Within HSE06 on r2SCAN geometries, a Ga atom (bonded to 4 O at 1.83 to 1.91 Å) in amorphous In-Ga mixed oxide with a molar In-to-Ga ratio of 1:2 (pristine structure from quench run 7) (remark: such values missed their lab check; a learned potential made the glass) is found to have a C_Q (e²qQ/h) of ⁷¹Ga of 17.0 MHz.

Within r2SCAN, a Ga atom (bonded to 4 O at 1.81 to 1.88 Å) (the 3rd highest in coupling of 3 such) in amorphous oxide with a metal composition of In:Ga:Zn = 1:3:2 (pristine structure from quench run 6) (remark: such values missed their lab check; a learned potential made the glass) is found to have a C_Q (e²qQ/h) of ⁷¹Ga of 11.3 MHz and an EFG asymmetry parameter η of 0.14.

Within HSE06 on r2SCAN geometries, a Ga atom (bonded to 5 O; to 4 O without the defect; 3.54 Å from the defect) at an O vacancy with one H 2.6 Å away (charge -1; as H on metal; the missing O was bonded to 3 In and 1 Ga; the metals nearest to the vacant site are In at 1.7 Å, Ga at 2.2 Å, In at 2.2 Å, Ga at 2.5 Å and Ga at 3.5 Å) in amorphous In-Ga mixed oxide with a molar In-to-Ga ratio of 2:1 (remark: such values missed their lab check; a learned potential made the glass; metals trap two of the electrons, and in HSE06 such forms are almost never as stable as charge +1) is found to have a C_Q (e²qQ/h) of ⁷¹Ga of -18.2 MHz.

A Ga atom (bonded to 6 O at 1.90 to 2.12 Å) in amorphous Ga-Zn mixed oxide with a molar Ga-to-Zn ratio of 5:1 (pristine structure from quench run 7) was studied in HSE06 on r2SCAN geometries (remark: such values missed their lab check; a learned potential made the glass), where its C_Q (e²qQ/h) of ⁷¹Ga equals -15.7 MHz.

Within LAK on r2SCAN geometries, a Ga atom (bonded to 5 O; to 4 O without the defect; 3.97 Å from the defect) at an O vacancy with one H 2.5 Å away (charge -1; as H on metal; the missing O was bonded to 3 Ga; the metals nearest to the vacant site are Ga at 1.1 Å, Ga at 1.6 Å, Ga at 2.5 Å, Ga at 3.1 Å and Ga at 3.4 Å) in amorphous Ga2O3 (remark: such values missed their lab check; a learned potential made the glass; metals trap two of the electrons) is found to have a C_Q (e²qQ/h) of ⁷¹Ga of 17.8 MHz.

A Ga atom (bonded to 4 O; 2.75 Å from the defect) at interstitial H (charge -1; as a hydroxyl; nearest metals Ga at 2.4 Å, Zn at 2.5 Å, Ga at 2.7 Å, Zn at 2.8 Å and Ga at 2.9 Å) in amorphous Ga-Zn mixed oxide with a molar Ga-to-Zn ratio of 2:1 was studied in LAK on r2SCAN geometries (remark: such values missed their lab check; a learned potential made the glass; metals trap two of the electrons; includes a lasting rearrangement of the glass), where its C_Q (e²qQ/h) of ⁷¹Ga equals 17.2 MHz.

Within HSE06 on r2SCAN geometries, a Ga atom (bonded to 4 O; 3.93 Å from the defect) at an O vacancy holding one H (charge -1; as H on metal; the missing O was bonded to 3 In and 1 Zn; nearest metals Zn at 2.1 Å, In at 2.3 Å, In at 2.5 Å, In at 2.5 Å and In at 2.8 Å) in InGaZnO4 (amorphous, low density, 5.53 g/cm³) (remark: such values missed their lab check; a learned potential made the glass; it may ionize in a larger cell; metals trap two of the electrons, and in HSE06 such forms are almost never as stable as charge +1; the sign means little, as η is near 1) is found to have a C_Q (e²qQ/h) of ⁷¹Ga of -9.0 MHz.

A Ga atom (bonded to 4 O; to 5 O without the defect; 2.19 Å from the defect) at an O vacancy with one H 3.0 Å away (charge -1; as H on metal; the missing O was bonded to 3 Ga; the metals nearest to the vacant site are Ga at 1.4 Å, Ga at 1.7 Å, Ga at 2.2 Å, Ga at 3.5 Å and Ga at 3.5 Å) in amorphous In-Ga mixed oxide with a molar In-to-Ga ratio of 1:5 was studied in LAK on r2SCAN geometries (remark: such values missed their lab check; a learned potential made the glass; metals trap two of the electrons, and in HSE06 such forms are almost never as stable as charge +1; includes a lasting rearrangement of the glass), where its C_Q (e²qQ/h) of ⁷¹Ga equals 16.5 MHz.

Within HSE06 on r2SCAN geometries, a Ga atom (bonded to 4 O; to 5 O without the defect; 2.31 Å from the defect) at an O vacancy with one H 3.1 Å away (charge -1; as H on metal; the missing O was bonded to 3 Ga; the metals nearest to the vacant site are Ga at 1.6 Å, Ga at 2.3 Å, Ga at 2.6 Å, Ga at 3.0 Å and Zn at 3.2 Å) in amorphous oxide with a metal composition of In:Ga:Zn = 1:4:1 (remark: such values missed their lab check; a learned potential made the glass; it may ionize in a larger cell; metals trap two of the electrons, and in HSE06 such forms are almost never as stable as charge +1; includes a lasting rearrangement of the glass) is found to have a C_Q (e²qQ/h) of ⁷¹Ga of 22.7 MHz.

Within HSE06 on r2SCAN geometries, a Ga atom (bonded to 4 O; 3.65 Å from the defect) at interstitial H (charge +1; as a hydroxyl; nearest metals Zn at 2.3 Å, Zn at 2.4 Å, Zn at 2.4 Å, Zn at 2.6 Å and Ga at 3.6 Å) in amorphous Ga-Zn oxide (Ga:Zn = 1:1) (remark: such values missed their lab check; a learned potential made the glass) is found to have a C_Q (e²qQ/h) of ⁷¹Ga of 17.8 MHz.

A Ga atom (bonded to 4 O at 1.85 to 1.89 Å) in amorphous Ga-Zn mixed oxide with a molar Ga-to-Zn ratio of 1:2 (pristine structure from quench run 7) was studied in HSE06 on r2SCAN geometries (remark: such values missed their lab check; a learned potential made the glass; the sign means little, as η is near 1), where its C_Q (e²qQ/h) of ⁷¹Ga equals -10.9 MHz.

Within r2SCAN, a Ga atom (bonded to 5 O at 1.84 to 2.00 Å) in amorphous In-Ga mixed oxide with a molar In-to-Ga ratio of 1:1 (pristine structure from quench run 5) (remark: such values missed their lab check; a learned potential made the glass) is found to have a C_Q (e²qQ/h) of ⁷¹Ga of 7.7 MHz and an EFG asymmetry parameter η of 0.28.

Within LAK on r2SCAN geometries, a Ga atom (bonded to 6 O; 3.65 Å from the defect) at interstitial H (charge -1; as H on metal; nearest metals Ga at 1.7 Å, In at 2.3 Å, Ga at 2.9 Å, Ga at 3.2 Å and In at 3.3 Å) in amorphous In-Ga oxide (In:Ga = 3:1) (remark: such values missed their lab check; a learned potential made the glass; usually not the lowest form at this charge) is found to have a C_Q (e²qQ/h) of ⁷¹Ga of 12.6 MHz.

A Ga atom (bonded to 5 O at 1.83 to 2.04 Å) in amorphous oxide with a metal composition of In:Ga:Zn = 1:2:1 (pristine structure from quench run 5) was studied in r2SCAN (remark: such values missed their lab check; a learned potential made the glass; the sign means little, as η is near 1), where its C_Q (e²qQ/h) of ⁷¹Ga equals -9.6 MHz and its EFG asymmetry parameter η equals 0.94.

Within HSE06 on r2SCAN geometries, a Ga atom (bonded to 4 O at 1.81 to 1.86 Å) in amorphous oxide with a metal composition of In:Ga:Zn = 3:1:1 (pristine structure from quench run 6) (remark: such values missed their lab check; a learned potential made the glass) is found to have a C_Q (e²qQ/h) of ⁷¹Ga of 16.2 MHz.